Calculated properties

Within MS-B86bl, As on the Si site (As_Si) (site 1 of 3) in Mn11 Si5 (space group Pm3̄m, No. 221) (1 in 10) (remark: doubtful: it includes the strain energy of another functional's geometry) is found to have a substitution energy E_sub of 1.3 eV.
As substituting for S (next to 1 Bi and 2 In) in Bi2InS4I (space group C2/m) (1 in 24) was studied in SevenNet-l3i5 (machine-learned potential), where its substitution energy E_sub equals 1.2 eV.